compound & method & remark & result \\
\hline
orthorhombic BiInO$_3$ (010) covered by orthorhombic LaInO$_3$ (001) & r²SCAN+rVV10 with HSE06 band edges & - & band offset VBM(LaInO$_3$) − VBM(BiInO$_3$) -0.544 eV; band offset CBM(LaInO$_3$) − CBM(BiInO$_3$) -0.0327 eV \\
orthorhombic YF$_3$ (010) covered by orthorhombic CaCl$_2$ (100) & r²SCAN+rVV10 with HSE06 band edges & - & band offset VBM(CaCl$_2$) − VBM(YF$_3$) 2.61 eV; band offset CBM(CaCl$_2$) − CBM(YF$_3$) -0.656 eV \\
hexagonal InGaO$_3$ (0001) covered by cubic ZnGa$_2$O$_4$ (111) & r²SCAN+rVV10 with HSE06 band edges & - & band offset VBM(ZnGa$_2$O$_4$) − VBM(InGaO$_3$) 0.689 eV; band offset CBM(ZnGa$_2$O$_4$) − CBM(InGaO$_3$) 1.81 eV \\
F-43m GaP(110) on R-3m Th3N4(01-15), fit 3 & r²SCAN+rVV10 with HSE06 band edges & - & band offset VBM(GaP) − VBM(Th$_3$N$_4$) -0.613 eV; band offset CBM(GaP) − CBM(Th$_3$N$_4$) -0.635 eV \\
P42/mnm GeO2(110) on C2/m AlNbO4(001) & r²SCAN+rVV10 with HSE06 band edges & - & band offset VBM(GeO$_2$) − VBM(AlNbO$_4$) -0.0612 eV; band offset CBM(GeO$_2$) − CBM(AlNbO$_4$) -1.43 eV \\
tetragonal AgTaF$_6$ (102) covered by rhombohedral AlF$_3$ (11$\bar{2}$0), lattice match 3 & r²SCAN+rVV10 with HSE06 band edges & - & band offset VBM(AlF$_3$) − VBM(AgTaF$_6$) -4.57 eV; band offset CBM(AlF$_3$) − CBM(AgTaF$_6$) 0.981 eV \\
orthorhombic InS (010) covered by cubic AlAs (110) & r²SCAN+rVV10 with HSE06 band edges & - & band offset VBM(AlAs) − VBM(InS) 0.150 eV; band offset CBM(AlAs) − CBM(InS) 0.243 eV \\
tetragonal K$_2$MgH$_4$ (001) covered by B1 KF (100) & r²SCAN+rVV10 with HSE06 band edges & - & band offset VBM(KF) − VBM(K$_2$MgH$_4$) -3.81 eV; band offset CBM(KF) − CBM(K$_2$MgH$_4$) -0.0170 eV \\
tetragonal TeO$_2$ (101) covered by cubic GaN (110) & r²SCAN+rVV10 with HSE06 band edges & - & band offset VBM(GaN) − VBM(TeO$_2$) 0.990 eV; band offset CBM(GaN) − CBM(TeO$_2$) -0.132 eV \\
cubic KCl (100) covered by cubic PbSe (100) & r²SCAN+rVV10 with HSE06 band edges & - & band offset VBM(PbSe) − VBM(KCl) 3.38 eV; band offset CBM(PbSe) − CBM(KCl) -2.90 eV \\
cubic Sc$_2$O$_3$ (110) covered by NaCl-type KI (110) & r²SCAN+rVV10 with HSE06 band edges & - & band offset VBM(KI) − VBM(Sc$_2$O$_3$) 0.576 eV; band offset CBM(KI) − CBM(Sc$_2$O$_3$) -0.398 eV \\
cubic NaCl (100) covered by cubic KCl (100) & r²SCAN+rVV10 with HSE06 band edges & - & band offset VBM(KCl) − VBM(NaCl) 0.0677 eV; band offset CBM(KCl) − CBM(NaCl) -0.0239 eV \\
Fm-3m NaF(100) on Fm-3m CsF(100) & r²SCAN+rVV10 with HSE06 band edges & - & band offset VBM(NaF) − VBM(CsF) -0.854 eV; band offset CBM(NaF) − CBM(CsF) 0.636 eV \\
rhombohedral KErTe$_2$ (10$\bar{1}$4) covered by cubic CdTe (110) & r²SCAN+rVV10 with HSE06 band edges & 4f levels left out & band offset VBM(CdTe) − VBM(KErTe$_2$) -0.435 eV; band offset CBM(CdTe) − CBM(KErTe$_2$) -0.790 eV \\
Fm-3m NaCl(110) on P21/c SrNb2O6(010), fit 2 & r²SCAN+rVV10 with HSE06 band edges & - & band offset VBM(NaCl) − VBM(SrNb$_2$O$_6$) 0.182 eV; band offset CBM(NaCl) − CBM(SrNb$_2$O$_6$) 2.36 eV \\
tetragonal ScVO$_4$ (100) covered by hexagonal CdS (10$\bar{1}$0) & r²SCAN+rVV10 with HSE06 band edges & - & band offset VBM(CdS) − VBM(ScVO$_4$) 2.45 eV; band offset CBM(CdS) − CBM(ScVO$_4$) 0.506 eV \\
Fm-3m NaH(100) on P42/mnm SnO2(100) & r²SCAN+rVV10 with HSE06 band edges & - & band offset VBM(NaH) − VBM(SnO$_2$) 2.86 eV; band offset CBM(NaH) − CBM(SnO$_2$) 4.90 eV \\
Fm-3m CsF(100) on R-3m KTbS2(10-14) & r²SCAN+rVV10 with HSE06 band edges & 4f levels left out & band offset VBM(CsF) − VBM(KTbS$_2$) -4.40 eV; band offset CBM(CsF) − CBM(KTbS$_2$) -0.190 eV \\
I-42d SiO2(001) on Fd-3m Ge(111) & r²SCAN+rVV10 with HSE06 band edges & - & band offset VBM(SiO$_2$) − VBM(Ge) -4.14 eV; band offset CBM(SiO$_2$) − CBM(Ge) 3.02 eV \\
tetragonal AgLaOS (102) covered by cubic NaCl (100) & r²SCAN+rVV10 with HSE06 band edges & - & band offset VBM(NaCl) − VBM(AgLaOS) -2.87 eV; band offset CBM(NaCl) − CBM(AgLaOS) 1.43 eV \\
hexagonal K$_3$P (10$\bar{1}$0) covered by cubic Mg$_2$Ge (111) & r²SCAN+rVV10 with HSE06 band edges & - & band offset VBM(Mg$_2$Ge) − VBM(K$_3$P) 0.497 eV; band offset CBM(Mg$_2$Ge) − CBM(K$_3$P) 0.0454 eV \\
F-43m ZnS(110) on I41/a SrZnF4(001), fit 2 & r²SCAN+rVV10 with HSE06 band edges & - & band offset VBM(ZnS) − VBM(SrZnF$_4$) 3.92 eV; band offset CBM(ZnS) − CBM(SrZnF$_4$) -0.332 eV \\
Fm-3m NaCl(100) on F-43m GaAs(110), fit 2 & r²SCAN+rVV10 with HSE06 band edges & - & band offset VBM(NaCl) − VBM(GaAs) -3.67 eV; band offset CBM(NaCl) − CBM(GaAs) 1.71 eV \\
cubic SrTiO$_3$ (100) covered by trigonal La$_2$O$_3$ (0001) & r²SCAN+rVV10 with HSE06 band edges & - & band offset VBM(La$_2$O$_3$) − VBM(SrTiO$_3$) 0.156 eV; band offset CBM(La$_2$O$_3$) − CBM(SrTiO$_3$) 2.09 eV \\
cubic NbRuSb (110) covered by cubic NaBr (100) & r²SCAN+rVV10 with HSE06 band edges & - & band offset VBM(NaBr) − VBM(NbRuSb) -3.95 eV; band offset CBM(NaBr) − CBM(NbRuSb) 0.396 eV \\
wurtz-stannite AgCd$_2$GaS$_4$ (110) covered by tetragonal Bi$_2$O$_2$Se (112) & r²SCAN+rVV10 with HSE06 band edges & - & band offset VBM(Bi$_2$O$_2$Se) − VBM(AgCd$_2$GaS$_4$) -0.0539 eV; band offset CBM(Bi$_2$O$_2$Se) − CBM(AgCd$_2$GaS$_4$) -1.33 eV \\
I41/a CaMoO4(101) on I4/mmm Ca4Sb2O(001) & r²SCAN+rVV10 with HSE06 band edges & - & band offset VBM(CaMoO$_4$) − VBM(Ca$_4$Sb$_2$O) -4.74 eV; band offset CBM(CaMoO$_4$) − CBM(Ca$_4$Sb$_2$O) -1.28 eV \\
Fm-3m MgO(100) on Fm-3m BaO(100) & r²SCAN+rVV10 with HSE06 band edges & - & band offset VBM(MgO) − VBM(BaO) -1.10 eV; band offset CBM(MgO) − CBM(BaO) 2.37 eV \\
tetragonal AgAlS$_2$ (110) covered by hexagonal BN (0001), lattice match 2 & r²SCAN+rVV10 with HSE06 band edges & - & band offset VBM(BN) − VBM(AgAlS$_2$) -0.0134 eV; band offset CBM(BN) − CBM(AgAlS$_2$) 2.31 eV \\
cubic BeS (111)B covered by hexagonal MoSe$_2$ (0001) & r²SCAN+rVV10 with HSE06 band edges & - & band offset VBM(MoSe$_2$) − VBM(BeS) 0.539 eV; band offset CBM(MoSe$_2$) − CBM(BeS) -2.14 eV \\
rhombohedral BiAlO$_3$ (11$\bar{2}$0) covered by α-CaF$_2$ (110) & r²SCAN+rVV10 with HSE06 band edges & - & band offset VBM(CaF$_2$) − VBM(BiAlO$_3$) -2.16 eV; band offset CBM(CaF$_2$) − CBM(BiAlO$_3$) 3.66 eV \\
cubic LaAlO$_3$ (110) covered by α-CaF$_2$ (110), lattice match 2 & r²SCAN+rVV10 with HSE06 band edges & - & band offset VBM(CaF$_2$) − VBM(LaAlO$_3$) -3.53 eV; band offset CBM(CaF$_2$) − CBM(LaAlO$_3$) 1.09 eV \\